Computed values

Al3BP3As (Pmm2) by LDA (remark: doubtful: it includes the strain energy of another functional's geometry) -> enthalpy of formation -0.33 eV per atom
Nb₂Mo₂CN₃(110) (P2/m), 12.7 Å film by r²SCAN -> avg. NN distance r_NN 2.136 Å, z_max − z_min of the slab's atomic positions 11.63 Å, closest atom–atom distance 2.047 Å
Ru₇B₃ (P6₃mc), P dopant on a B site (PB), 1 in 12 by r²SCAN -> substitutional energy 0.08 eV
CdGa5Al5O16 (Cm) by HSE06 (remark: doubtful: it includes the strain energy of another functional's geometry) -> enthalpy of formation -2.41 eV per atom
ZrTiGe(001) (I4/mmm), 22.3 Å film by HSE06 -> electron work function 3.26 eV
V₆CrMo₄In (Imm2) by r2SCAN+rVV10 -> density of electronic states g(E) within roughly 0.4 eV on either side of the Fermi level 0.768 states/eV per atom, energy relative to the composition-weighted average of V₆Cr₅In and V₆Mo₅In in their Immm forms 6.325 meV atom⁻¹
Pd₄CuSn(100) (C2/m), 9.0 Å film by HSE06 (remark: doubtful) -> density of electronic states g(E) within roughly 0.2 eV on either side of the Fermi level 0.264 states/eV per atom
Ga5NPAs3 (Imm2), (010) surface, 7.6 Å film by WC -> ionization potential 4.72 eV
Ni₉SiSb₂ (P4/mmm), neutral antisite Ni on the Sb sublattice (NiSb), 48-atom cell, from the pure elements by PBEsol -> formation energy 0.66 eV
InBi₃Te₄ (I4/mmm) by HSE06 -> theoretical band gap E_g 0.00 eV
chromium diboride(112̄0) (R3̄m), 7.2 Å film by MACE-MPA-0 (machine-learned potential) -> γ_surf 2.90 J/m²
PdCu5Zn6 (Cmmm), neutral Zn vacancy (next to 6 Cu, 2 Pd and 4 Zn), 36-atom cell by r²SCAN -> avg. 1NN radial relaxation around the defect (+ outward, − inward) -0.045 Å, largest atomic shift in the host crystal 0.069 Å
Ga₂Al₄AsSb₅ (Pmm2) by TASK -> theoretical max. energy gap near E_F 1.381 eV, theoretical E_gap (HOMO-LUMO) 1.381 eV
Ge2Si3 (I-4m2), As substituting for Si (site 2 of 3), 1 in 18 by HSE06 -> theoretical max. energy gap near E_F 0.819 eV, theoretical E_gap (HOMO-LUMO) 0.000 eV
Ba₈AuIn₂(110) (C2/m), 11.2 Å film by r2SCAN+SOC -> density of electronic states g(E) within roughly 0.2 eV on either side of the Fermi level 1.101 states/eV per atom
ordered In₂Se₀.₇₅S₀.₂₅ (Cm) by r²SCAN -> enthalpy of formation -0.40 eV per atom
Ti₄Ni₂P₃ (Amm2), vanadium dopant on a Ti site (site 1 of 3), 1 in 16 by r²SCAN -> length of lattice vector a 3.447 Å, lattice constant b 10.79 Å, unit-cell parameter c 6.292 Å, ⟨d_NN⟩ (dopant site, 11-fold coordination) 2.676 Å, volume change per atom -0.611 %
Hf₃S₅Te (P31m), neutral antisite Te on the S sublattice (TeS) (site 1 of 2), 27-atom cell, from the pure elements by r2SCAN+D3(BJ)-ATM -> formation energy 1.50 eV
ordered K₀.₆Na₀.₄I(010) (Immm), 10.3 Å film by HSE06 -> γ_surf 0.08 J/m²
Ru2NiCuAl2 (P4mm), neutral Ni-on-Cu antisite, 24-atom cell by LDA -> density of electronic states g(E) within roughly 0.4 eV on either side of the Fermi level 0.949 states/eV per atom
Ta₁₀CoIr (C2/m) by PBEsol+DMFT -> largest long-lived d-shell local moment in the paramagnetic state 0.504 μ_B, largest instantaneous d-shell moment m_inst 1.562 μ_B, ratio of the quasiparticle effective mass to the band mass 1.185
Sc₃AlAs₄S₁₆ (I4̄) by PBEsol (remark: doubtful) -> relative permittivity ε_r (electronic contribution, averaged over directions) 6.729, mean long-wavelength refractive index 2.594
P4N6O (Pnnm), Se substituting for N (3-fold site), 1 in 24 by PBE0 -> theoretical max. energy gap near E_F 2.475 eV, theoretical E_gap (HOMO-LUMO) 1.660 eV, total spin magnetic moment of the cell 1 μ_B, largest atomic spin magnetic moment 0.166 μ_B
stannite copper zinc tin sulfide, Hg dopant on a Zn site (HgZn), 1 in 4 by SCAN0 -> theoretical max. energy gap near E_F 1.887 eV, theoretical E_gap (HOMO-LUMO) 1.887 eV
MgPb₂SnS₄ (P1̄), Bi dopant on a Mg site (BiMg), 1 in 4 by HSE06 -> theoretical max. energy gap near E_F 0.678 eV, theoretical E_gap (HOMO-LUMO) 0.000 eV
Hf₃FeN (Cmcm), Al dopant on a Fe site (AlFe), 1 in 6 by PBEsol -> density of electronic states g(E) within roughly 0.4 eV on either side of the Fermi level 0.664 states/eV per atom
TiNiSi₄ (C2/m), neutral antisite Ni on the Si sublattice (NiSi) (next to 1 Ni, 3 Si and 3 Ti), 36-atom cell, from the pure elements by HSE06 (remark: doubtful: it includes the strain energy of another functional's geometry) -> formation energy 0.30 eV
In3NP2 (Cmc21), (110) surface, 7.7 Å film by r²SCAN -> γ_surf 0.64 J/m²
tungsten diarsenide (C2/m), Li dopant on a W site (LiW), 1 in 12 by HSE06 (remark: doubtful: it includes the strain energy of another functional's geometry) -> substitutional energy -0.35 eV
Hf₂NbCN₂(110) (I4mm), 11.2 Å film by PBEsol -> γ_surf 1.67 J/m²
TiMo2S6 (Cm) by HSE06+D3(BJ) (remark: doubtful) -> theoretical band gap E_g 0.40 eV
Pt₇Cu (Fm3̄m), In dopant on a Cu site (InCu), 1 in 4 by HSE06 -> density of electronic states g(E) within roughly 0.4 eV on either side of the Fermi level 0.841 states/eV per atom